Relaxed structures from a DFT study of Mn substituting for Ru at the Σ5 (210)[001] symmetric tilt grain boundary in CsCl-type RuAl

They can include metastable forms and reference structures, such as a clean host or a free molecule. Learned potentials proposed many of the starting structures, and made any amorphous part.

A bicrystal and its third vector (Al102MnRu101, net moment 3.4 μB), relaxed in r2SCAN:
204
Lattice="8.9491 0 0 0 13.3405 -0.0109 0 -0.0189 23.0968" pbc="T T T"
Al 1.492 8.792 0.24
Al 4.475 8.792 0.242
Al 7.458 8.792 0.242
Ru 0 10.866 0.192
Ru 2.983 10.866 0.192
Ru 5.966 10.865 0.193
Al 1.492 2.017 0.322
Al 4.475 2.017 0.323
Al 7.458 2.017 0.323
Ru 0 4.006 0.525
Ru 2.983 4.006 0.525
Ru 5.966 4.005 0.524
Al 1.492 5.8 1.626
Al 4.475 5.801 1.627
Al 7.458 5.801 1.627
Al 1.492 12.456 1.626
Al 4.476 12.455 1.626
Al 7.457 12.455 1.626
Ru 0.001 1.164 2.047
Ru 2.983 1.164 2.047
Ru 5.966 1.165 2.047
Ru 0 7.879 1.983
Ru 2.983 7.879 1.983
Ru 5.966 7.878 1.987
Al 1.492 3.218 2.712
Al 4.475 3.218 2.713
Al 7.458 3.218 2.713
Al 1.492 9.856 2.737
Al 4.476 9.852 2.747
Al 7.457 9.852 2.747
Ru 0 5.165 3.467
Ru 2.983 5.165 3.467
Ru 5.966 5.166 3.468
Ru 0 11.792 3.454
Ru 2.984 11.792 3.454
Ru 5.966 11.793 3.456
Al 1.492 0.491 4.089
Al 4.474 0.491 4.088
Al 7.459 0.491 4.088
Al 1.492 7.198 4.058
Al 4.474 7.198 4.064
Al 7.459 7.198 4.064
Ru 0.001 2.488 4.705
Ru 2.983 2.488 4.705
Ru 5.967 2.485 4.705
Ru 0.006 9.161 4.729
Ru 2.978 9.161 4.729
Ru 5.966 9.159 4.736
Al 4.471 4.46 5.448
Al 7.462 4.46 5.449
Al 1.492 4.458 5.452
Al 1.492 11.114 5.506
Al 4.477 11.11 5.506
Al 7.456 11.11 5.505
Ru 0.009 6.504 6.061
Ru 2.975 6.504 6.061
Ru 5.966 6.506 6.069
Ru 0 13.137 6.068
Ru 2.985 13.137 6.068
Ru 5.966 13.133 6.07
Al 1.492 1.819 6.697
Al 4.473 1.819 6.699
Al 7.46 1.819 6.699
Al 1.492 8.5 6.746
Al 4.444 8.493 6.716
Al 7.488 8.492 6.716
Ru 0.005 3.8 7.439
Ru 2.978 3.8 7.439
Ru 5.966 3.801 7.433
Ru 2.99 10.432 7.52
Ru 5.967 10.387 7.54
Ru 8.943 10.432 7.52
Al 1.492 5.843 8.008
Al 4.453 5.819 7.974
Al 7.48 5.819 7.974
Al 1.492 12.478 8.029
Al 4.481 12.482 8.032
Al 7.452 12.482 8.031
Ru 0.005 1.152 8.718
Ru 2.979 1.152 8.718
Ru 5.966 1.164 8.72
Ru 5.966 7.781 8.777
Ru 3.01 7.796 8.853
Ru 8.923 7.796 8.853
Al 1.492 3.071 9.459
Al 4.442 3.057 9.453
Al 7.491 3.057 9.453
Al 1.492 9.739 9.58
Al 4.482 9.716 9.652
Al 7.45 9.715 9.652
Ru 5.967 5.093 9.912
Ru 2.987 5.162 9.977
Ru 8.947 5.162 9.978
Ru -0.001 11.833 10.046
Ru 2.985 11.833 10.047
Ru 5.966 11.833 10.047
Al 1.492 0.526 10.587
Al 4.475 0.529 10.582
Al 7.458 0.529 10.582
Mn 1.492 7.138 10.76
Ru 4.619 7.096 10.784
Ru 7.313 7.095 10.784
Ru 2.984 2.426 11.756
Ru 5.966 2.439 11.754
Ru 8.948 2.426 11.756
Al 1.492 4.48 11.794
Al 4.478 4.498 11.786
Al 7.455 4.498 11.786
Ru 0.002 9.225 11.93
Ru 2.981 9.225 11.931
Al 1.492 11.248 11.857
Al 4.468 11.273 11.867
Al 7.465 11.273 11.867
Ru 5.966 9.294 12.058
Al 1.491 0.831 13.179
Al 4.473 0.832 13.176
Al 7.458 0.832 13.176
Al 1.492 7.51 13.207
Al 4.471 7.513 13.17
Al 7.462 7.513 13.17
Ru 0 5.427 13.516
Ru 2.983 5.427 13.516
Ru 5.966 5.441 13.503
Ru 0.006 12.116 13.588
Ru 2.977 12.116 13.588
Ru 5.966 12.127 13.585
Al 1.492 3.435 14.278
Al 4.478 3.438 14.275
Al 7.454 3.438 14.275
Al 1.492 10.079 14.26
Al 4.483 10.083 14.257
Al 7.449 10.083 14.257
Ru 2.983 1.499 15.004
Ru 5.966 1.501 15.002
Ru 8.948 1.499 15.004
Ru 2.987 8.143 15.009
Ru 5.966 8.139 15.007
Ru 8.945 8.143 15.009
Al 1.492 6.099 15.598
Al 4.477 6.1 15.593
Al 7.456 6.1 15.593
Al 1.491 12.804 15.639
Al 4.475 12.804 15.634
Al 7.457 12.804 15.634
Ru 2.985 10.813 16.246
Ru 8.947 10.813 16.246
Ru 0 4.135 16.259
Ru 2.984 4.135 16.259
Ru 5.966 4.137 16.258
Ru 5.966 10.814 16.252
Al 1.492 8.847 16.993
Al 4.477 8.845 16.996
Al 7.455 8.845 16.996
Al 1.492 2.194 17.06
Al 4.475 2.194 17.059
Al 7.457 2.195 17.059
Ru -0.001 0.17 17.617
Ru 2.984 0.17 17.617
Ru 5.966 0.17 17.616
Ru 0 6.798 17.59
Ru 2.984 6.798 17.59
Ru 5.967 6.794 17.59
Al 1.492 4.808 18.242
Al 4.474 4.807 18.243
Al 7.459 4.807 18.243
Al 1.492 11.482 18.239
Al 4.474 11.483 18.242
Al 7.458 11.483 18.242
Ru 0.001 9.502 18.983
Ru 2.983 9.502 18.983
Ru 5.967 9.502 18.985
Ru 0.001 2.902 19.091
Ru 2.984 2.902 19.091
Ru 5.967 2.902 19.091
Al 1.492 7.474 19.505
Al 4.476 7.474 19.507
Al 7.457 7.474 19.507
Al 1.491 0.818 19.576
Al 4.475 0.819 19.576
Al 7.457 0.819 19.576
Ru 0.001 5.513 20.348
Ru 2.983 5.513 20.348
Ru 0.001 12.134 20.265
Ru 2.983 12.134 20.265
Ru 5.966 12.135 20.265
Ru 5.966 5.513 20.351
Al 1.492 10.223 21.005
Al 4.475 10.222 21.006
Al 7.458 10.222 21.006
Al 1.492 3.59 21.227
Al 4.475 3.591 21.228
Al 7.458 3.591 21.228
Ru 0 8.124 21.485
Ru 2.983 8.124 21.485
Ru 5.966 8.122 21.487
Ru 0 1.46 21.586
Ru 2.983 1.46 21.586
Ru 5.966 1.46 21.587
Al 1.492 12.755 22.131
Al 4.475 12.754 22.131
Al 7.458 12.754 22.131
Ru 1.492 6.157 22.327
Ru 4.471 6.157 22.328
Ru 7.462 6.157 22.328
